| formula | symmetry | case | method | remark | result |
|---|---|---|---|---|---|
| Si-II | - | +4.5% uniaxial strain along [110] | MACE-MPA-0 (machine-learned potential) | - | energy relative to the unstrained structure 12.12 meV/atom; stress along the uniaxial loading direction (positive for tension) 5.567 GPa |
| orthorhombic HgZn₃Te₄ | Amm2 | -3% uniaxial strain along [010], other dimensions held | PET-MAD-S 1.6 (machine-learned potential) | - | energy relative to the unstrained structure 6.847 meV/atom; stress along the uniaxial loading direction (positive for tension) -2.458 GPa |
| ZrPtS₄ | - | ultrathin sheet, +1.6% uniaxial strain along a shortest lattice vector, other dimensions held | PBE | - | energy relative to the unstrained structure 2.365 meV/atom; 2D uniaxial stress σ (positive in tension) 1.365 N/m |
| beta-Si₃N₄ | - | +1.2% biaxial strain in the (0001) plane | PBEsol | - | energy relative to the unstrained structure 5.084 meV/atom; mean in-plane stress (negative in compression) 6.437 GPa |
| rhombohedral Zn₃InGaO₆ | R3m | -3% uniaxial strain along [0001] | PET-MAD-S 1.6 (machine-learned potential) | - | energy relative to the unstrained structure 6.187 meV/atom; stress along the uniaxial loading direction (positive for tension) -5.569 GPa |
| trigonal Li₂ClBr | P3m1 | -1% biaxial strain in the (0001) plane | PBEsol | - | energy relative to the unstrained structure 0.470 meV/atom; mean in-plane stress (negative in compression) -0.342 GPa |
| C15 NbCo₂ | Fd3̄m | +3% biaxial strain in the (001) plane | PET-OMat-S (machine-learned potential) | - | energy relative to the unstrained structure 21.93 meV/atom; mean in-plane stress (negative in compression) 8.774 GPa |
| tetragonal CaAgCoAs₂ | I4̄m2 | -1.5% biaxial strain in the (110) plane | PET-OMat-S (machine-learned potential) | not the ground state | energy relative to the unstrained structure 2.198 meV/atom; mean in-plane stress (negative in compression) -1.207 GPa |
| Ba3ZrTi2O9 | P-3m1 | +3% shear strain between [0001] and [1-100] | PET-MAD-S 1.6+D3(BJ) (machine-learned potential) | - | energy relative to the unstrained structure 4.086 meV/atom; shear stress σ_s 3.317 GPa |
| rhombohedral InAl₃O₆ | R3 | +1.5% biaxial strain in the (10-10) plane, other dimensions held | PBEsol | - | energy relative to the unstrained structure 6.206 meV/atom; mean in-plane stress (negative in compression) 7.005 GPa |
| Pb2GaSbO6 | P4/mmm | +2% biaxial strain in the (100) plane | PBEsol | - | energy relative to the unstrained structure 9.022 meV/atom; mean in-plane stress (negative in compression) 5.540 GPa |
| monoclinic ZrTiO₄ | C2/m | -1.5% biaxial strain in the (001) plane | PBE | - | energy relative to the unstrained structure 4.907 meV/atom; mean in-plane stress (negative in compression) -3.741 GPa |
| cinnabar-type CdTe | P3₁21 | +1.5% biaxial strain in the (10-10) plane | bond-order (force field) | - | energy relative to the unstrained structure 2.429 meV/atom; mean in-plane stress (negative in compression) 0.939 GPa |
| C | - | ultrathin sheet, -3% uniaxial strain along a shortest lattice vector | PBE | - | energy relative to the unstrained structure 28.48 meV/atom; 2D uniaxial stress σ (positive in tension) -11.12 N/m |
| rhombohedral AgCrSeTe | R3m | -1.5% biaxial strain in the (0001) plane | LDA | doubtful: it includes the strain energy of another functional's geometry | energy relative to the unstrained structure -2.355 meV/atom |
| monoclinic YSc₃InN₅ | Cm | -1.5% biaxial strain in the (010) plane | PET-OMAD-S (machine-learned potential) | - | energy relative to the unstrained structure 6.975 meV/atom; mean in-plane stress (negative in compression) -6.294 GPa |